Calculated properties

HfPdGe in P63mc, neutral Hf vacancy, 36-atom cell, from the pure elements by r²SCAN+SOC (remark: doubtful: it includes the strain energy of another functional's geometry) → ΔE$_{f}$ 3.08 eV
Cu$_{3}$AsSe$_{4}$ in Pmn2$_{1}$, #31, neutral Se$_{\mathrm{i}}$ center, pure-element reservoirs, 32-atom supercell by DFT-LDA (remark: doubtful: it includes the strain energy of another functional's geometry) → ΔE$_{f}$ 1.03 eV
Ti$_{2}$Ir$_{2}$CoCuAl$_{2}$ in P-4m2, #115, neutral Cu$_{\mathrm{Ir}}$ center (site 2 of 2), pure-element reservoirs, 32-atom supercell by r2SCAN meta-GGA → ΔE$_{f}$ 1.74 eV
Y$_{2}$HfRh$_{2}$ in P4/mbm, #127, neutral Va$_{\mathrm{Rh}}$ center, pure-element reservoirs, 30-atom supercell by r2SCAN meta-GGA → ΔE$_{f}$ 2.44 eV
ordered In$_{0.4}$Ga$_{0.6}$P$_{0.6}$Sb$_{0.4}$ in Cm, #8, neutral P$_{\mathrm{Sb}}$ center (next to 3 Ga and 1 In), pure-element reservoirs, 30-atom supercell by mBEEF (remark: doubtful: it includes the strain energy of another functional's geometry) → ΔE$_{f}$ -0.45 eV
ordered In$_{0.25}$Ga$_{0.75}$Te$_{0.75}$S$_{0.25}$ in P3m1, #156, neutral Va$_{\mathrm{Ga}}$ center (site 2 of 3), pure-element reservoirs, 32-atom supercell by DFT-LDA (remark: doubtful: it includes the strain energy of another functional's geometry) → ΔE$_{f}$ 2.15 eV
HfZr5NbN7 in R3m, neutral Hf-on-Zr antisite (site 4 of 5), 42-atom cell, from the pure elements by r2SCAN meta-GGA → ΔE$_{f}$ 0.08 eV
MgIn$_{2}$VO$_{6}$ in R3, #146, neutral Mg$_{\mathrm{In}}$ center (site 2 of 2), pure-element reservoirs, 40-atom supercell by DFT (PBEsol) → ΔE$_{f}$ -2.70 eV
YSc2ZrSb2 in I4mm, neutral Y vacancy, 30-atom cell, from the pure elements by TM (remark: doubtful: it includes the strain energy of another functional's geometry) → ΔE$_{f}$ 3.28 eV
HfNb$_{2}$IrO$_{8}$ in Cmmm, #65, neutral O$_{\mathrm{i}}$ center, pure-element reservoirs, 24-atom supercell by BLYP (remark: doubtful: it includes the strain energy of another functional's geometry) → ΔE$_{f}$ 0.30 eV
Mg$_{9}$AgIn$_{2}$ in P4/mmm, #123, neutral Ag$_{\mathrm{In}}$ center, pure-element reservoirs, 48-atom supercell by DFT-LDA (remark: doubtful: it includes the strain energy of another functional's geometry) → ΔE$_{f}$ 0.16 eV
TiMnFePt in F-43m, #216, neutral Va$_{\mathrm{Mn}}$ center, pure-element reservoirs, 32-atom supercell by MACE-MPA-0 (machine-learned potential) → ΔE$_{f}$ 1.66 eV